Relaxed structures from a DFT study of one O2 molecule on free-standing graphene with a six-atom hole (one ring) whose 6 rim atoms each carry one H

They can include metastable forms, forms that only their symmetry keeps from distorting, and reference structures, such as a clean host or a free molecule. Many lattices were held, and may come from another functional. Learned potentials proposed many of the starting structures, and made any amorphous part.

A sheet (66 C, 6 H and 2 O atoms, net moment 2 μB), relaxed in r2SCAN+rVV10:
74
Lattice="14.7365 0 0 -7.3683 12.7622 0 0 0 14" pbc="T T F"
C 3.686 0.725 5.743
C 6.143 0.711 5.746
C 8.589 0.711 5.742
C 11.047 0.725 5.725
H 1.569 0.909 5.73
H 13.162 0.91 5.684
C 2.502 1.449 5.732
C 4.915 1.425 5.743
C 7.366 1.419 5.744
C 9.817 1.425 5.735
C 12.23 1.449 5.705
H -0.001 1.819 5.664
C 2.467 2.835 5.726
C 4.912 2.84 5.74
C 7.366 2.842 5.743
C 9.821 2.84 5.734
C 12.265 2.835 5.709
C -0.002 2.896 5.694
C -1.221 3.558 5.707
C 1.216 3.558 5.716
C 3.688 3.551 5.735
C 6.143 3.551 5.743
C 8.589 3.551 5.741
C 11.044 3.551 5.727
C -1.229 4.973 5.726
C 1.225 4.973 5.731
C 3.684 4.971 5.738
C 6.141 4.964 5.744
C 8.591 4.964 5.743
C 11.048 4.971 5.735
C -2.462 5.679 5.735
C -0.002 5.677 5.732
C 2.457 5.679 5.739
C 4.908 5.676 5.744
C 7.366 5.669 5.747
C 9.824 5.676 5.743
C -2.46 7.092 5.743
C -0.002 7.099 5.741
C 2.456 7.092 5.744
C 4.907 7.089 5.749
C 9.825 7.089 5.749
C -3.684 7.797 5.749
C -1.227 7.804 5.744
C 1.223 7.804 5.744
C 3.68 7.797 5.749
C -1.225 9.217 5.747
C 1.221 9.217 5.746
C -0.002 9.925 5.746
C 2.452 9.928 5.747
C -2.453 11.343 5.75
C -0.002 11.349 5.746
C 2.449 11.343 5.742
C 4.862 11.319 5.746
H 5.795 11.857 5.748
C 3.678 12.042 5.737
C -1.225 12.057 5.747
C 1.22 12.057 5.743
C 7.366 7.091 5.752
C 6.139 7.795 5.753
C 8.593 7.795 5.754
C -3.68 9.217 5.753
C 3.676 9.217 5.75
C 6.148 9.21 5.758
C 8.584 9.21 5.76
C -4.901 9.933 5.759
C -2.457 9.928 5.75
C 4.897 9.933 5.753
C 7.366 9.873 5.765
H 7.366 10.95 5.774
C -4.866 11.319 5.758
H -5.799 11.858 5.763
C -3.683 12.043 5.751
O -7.324 12.727 7.881
O -0.494 0.968 8.336

A sheet (66 C, 6 H and 2 O atoms, net moment 2 μB), relaxed in r2SCAN+rVV10:
74
Lattice="14.7365 0 0 -7.3683 12.7622 0 0 0 14" pbc="T T F"
C 3.697 0.733 5.744
H 1.582 0.919 5.661
C 2.514 1.457 5.716
H -5.789 11.864 5.731
C 6.154 0.719 5.796
C 8.6 0.719 5.824
C 11.058 0.733 5.838
H 13.174 0.916 5.835
C 4.926 1.432 5.779
C 7.377 1.426 5.813
C 9.828 1.433 5.831
C 12.241 1.456 5.833
H 0.008 1.824 5.782
C 2.478 2.843 5.754
C 4.923 2.847 5.789
C 7.377 2.85 5.815
C 9.832 2.847 5.827
C 12.276 2.842 5.822
C 0.009 2.902 5.785
C -1.209 3.565 5.805
C 1.227 3.565 5.771
C 3.699 3.558 5.784
C 6.154 3.558 5.807
C 8.6 3.558 5.822
C 11.055 3.558 5.824
C -1.218 4.98 5.807
C 1.236 4.98 5.79
C 3.695 4.978 5.8
C 6.152 4.971 5.813
C 8.602 4.971 5.819
C 11.059 4.978 5.818
C -2.45 5.687 5.813
C 0.009 5.684 5.802
C 2.468 5.687 5.798
C 4.919 5.683 5.812
C 7.377 5.677 5.818
C 9.835 5.684 5.817
C -2.449 7.099 5.809
C 0.009 7.106 5.808
C 2.467 7.099 5.81
C 4.918 7.096 5.819
C 7.377 7.098 5.817
C 9.837 7.096 5.81
C -3.673 7.805 5.806
C -1.216 7.811 5.808
C 1.234 7.811 5.811
C 3.691 7.804 5.819
C 6.15 7.802 5.822
C 8.604 7.803 5.81
C -3.669 9.225 5.793
C -1.214 9.225 5.804
C 1.232 9.225 5.817
C 3.686 9.224 5.827
C 6.159 9.218 5.824
C 8.595 9.218 5.799
C -4.89 9.94 5.78
C -2.446 9.936 5.792
C 0.009 9.933 5.81
C 2.463 9.935 5.826
C 4.907 9.94 5.835
C 7.377 9.881 5.809
H 7.376 10.958 5.806
C -4.855 11.326 5.751
C 4.872 11.326 5.847
C -2.442 11.35 5.779
C 0.009 11.357 5.809
C 2.459 11.35 5.831
C 3.689 12.05 5.841
C -3.672 12.05 5.752
C -1.214 12.064 5.794
C 1.231 12.064 5.822
H 5.805 11.864 5.862
O 7.368 12.747 7.888
O 1.082 0.341 8.339

A sheet (66 C, 6 H and 2 O atoms, net moment 2 μB), relaxed in r2SCAN+rVV10:
74
Lattice="14.7365 0 0 -7.3683 12.7622 0 0 0 14" pbc="T T F"
C 3.697 0.729 5.74
H 1.582 0.915 5.652
C 2.514 1.453 5.708
C 2.478 2.839 5.743
H -5.79 11.861 5.743
C 6.154 0.715 5.791
C 8.599 0.715 5.814
C 11.057 0.729 5.821
H 13.173 0.913 5.808
C 4.926 1.429 5.774
C 7.377 1.422 5.806
C 9.827 1.429 5.818
C 12.241 1.452 5.81
H 0.008 1.821 5.753
C 4.922 2.844 5.784
C 7.377 2.846 5.809
C 9.831 2.843 5.816
C 12.276 2.838 5.803
C 0.008 2.898 5.763
C -1.21 3.561 5.787
C 1.226 3.561 5.756
C 3.699 3.554 5.776
C 6.153 3.554 5.803
C 8.6 3.554 5.815
C 11.055 3.554 5.811
C -1.219 4.976 5.794
C 1.236 4.976 5.779
C 3.695 4.974 5.793
C 6.152 4.968 5.81
C 8.602 4.968 5.815
C 11.059 4.974 5.809
C -2.451 5.683 5.804
C 0.008 5.681 5.791
C 2.468 5.683 5.791
C 4.919 5.68 5.807
C 7.377 5.673 5.815
C 9.835 5.68 5.812
C -2.45 7.096 5.804
C 0.008 7.102 5.8
C 2.466 7.095 5.804
C 4.917 7.092 5.815
C 7.377 7.095 5.816
C 9.836 7.092 5.808
C -3.674 7.801 5.803
C -1.217 7.808 5.802
C 1.233 7.807 5.804
C 3.69 7.801 5.813
C 6.149 7.799 5.819
C 8.604 7.799 5.809
C -3.67 9.221 5.792
C -1.215 9.221 5.799
C 1.231 9.221 5.809
C 3.686 9.221 5.819
C 6.158 9.214 5.821
C 8.594 9.214 5.801
C -4.891 9.937 5.783
C -2.446 9.932 5.789
C 0.008 9.929 5.803
C 2.462 9.932 5.816
C 4.907 9.936 5.826
C 7.376 9.877 5.81
H 7.375 10.954 5.808
C -4.856 11.323 5.756
C -2.442 11.347 5.776
C 2.459 11.346 5.819
C 4.872 11.322 5.834
C 0.008 11.353 5.802
H 5.805 11.861 5.848
C -3.672 12.046 5.752
C 3.688 12.046 5.826
C -1.214 12.061 5.789
C 1.231 12.06 5.812
O -0.01 0.033 7.888
O 1.057 0.421 8.348

A sheet (66 C, 6 H and 2 O atoms, net moment 2 μB), relaxed in r2SCAN+rVV10:
74
Lattice="14.7365 0 0 -7.3683 12.7622 0 0 0 14" pbc="T T F"
O 6.234 12.644 5.668
O -7.354 12.74 6.088
C 3.69 0.725 8.145
H 1.574 0.909 8.122
C 2.507 1.448 8.139
H -5.795 11.857 8.141
C -3.679 12.042 8.148
C 6.148 0.71 8.172
C 8.593 0.71 8.206
C 4.92 1.424 8.16
C 7.371 1.418 8.187
C 9.821 1.424 8.224
H 0.003 1.816 8.188
C 2.472 2.834 8.156
C 4.916 2.839 8.166
C 7.371 2.841 8.186
C 9.825 2.839 8.21
C 12.269 2.834 8.229
C 0.002 2.894 8.188
C 3.693 3.55 8.165
C 6.147 3.55 8.177
C 8.594 3.55 8.194
C 11.048 3.549 8.21
C -1.216 3.557 8.206
C 1.22 3.556 8.171
C -1.225 4.971 8.193
C 1.23 4.972 8.176
C 3.689 4.97 8.175
C 6.146 4.963 8.183
C 8.596 4.963 8.188
C 11.053 4.97 8.194
C -2.457 5.678 8.191
C 0.002 5.676 8.183
C 2.462 5.678 8.177
C 4.913 5.675 8.184
C 7.371 5.668 8.187
C 9.829 5.675 8.187
C -2.456 7.091 8.182
C 0.002 7.097 8.181
C 2.46 7.091 8.185
C 4.911 7.088 8.196
C 7.37 7.09 8.192
C 9.83 7.088 8.181
C -3.68 7.796 8.178
C -1.223 7.803 8.18
C 1.227 7.803 8.185
C 3.684 7.796 8.197
C 6.143 7.794 8.204
C 8.598 7.794 8.185
C -3.676 9.216 8.169
C -1.221 9.216 8.176
C 1.225 9.216 8.193
C 3.68 9.216 8.215
C 6.152 9.209 8.222
C 8.589 9.209 8.185
C -4.897 9.932 8.167
C -2.452 9.927 8.167
C 0.002 9.924 8.184
C 2.456 9.927 8.212
C 4.901 9.931 8.243
C 7.37 9.872 8.207
H 7.371 10.95 8.211
C -4.862 11.318 8.151
C -2.448 11.342 8.161
C 0.002 11.348 8.186
C 2.453 11.342 8.225
C -1.22 12.056 8.171
C 1.225 12.056 8.205
C 11.051 0.724 8.257
H 13.167 0.91 8.3
C 12.234 1.448 8.266
C 4.865 11.317 8.283
H 5.798 11.855 8.332
C 3.682 12.041 8.261
